Q: What does DD-PBE0 on HSE06 geometries give for a pair made of a silicon atom occupying a gallium lattice site and the hydrogen interstitial (Si_Ga–H_i) in GaAs (charge +1, spin 1/2, about C3v symmetry, nucleus: Ga with 4 As at 2.43 to 2.45 Å, 2.43 Å from the atom with the most spin, mean of 3 alike) (remark: this charge is never the stable one; the isotropic part lacks core polarization)?
A: The A_iso(⁶⁹Ga) is -33.1 MHz and the dipolar hyperfine coupling T(⁶⁹Ga) (A∥ = A_iso + 2T) is -0.99 MHz.

Q: What does PBEsol on HSE06 geometries give for a pair made of an indium atom occupying a gallium lattice site and the fluorine interstitial (In_Ga–F_i) in GaN (charge 0, spin 1/2, about C1 symmetry, nucleus: Ga with 4 N at 1.91 to 1.94 Å, 1.91 Å from the atom with the most spin) (remark: this charge is never the stable one; the isotropic part lacks core polarization)?
A: The A_iso(⁶⁹Ga) is -85.3 MHz and the dipolar hyperfine coupling T(⁶⁹Ga) (A∥ = A_iso + 2T) is 4.49 MHz.

Task: estimate the HSE06 result for a palladium atom occupying a gallium lattice site (Pd_Ga) in beta-Ga2O3 (C2/m) (charge 0, spin 1/2, on the Ga site with 6 O at a mean 2.00 Å, about C1 symmetry, nucleus: Ga with 6 O at 1.89 to 2.10 Å, 3.08 Å from the atom with the most spin) (remark: the isotropic part lacks core polarization).
Answer: A_iso(⁶⁹Ga) -23.3 MHz and dipolar hyperfine coupling T(⁶⁹Ga) (A∥ = A_iso + 2T) 0.60 MHz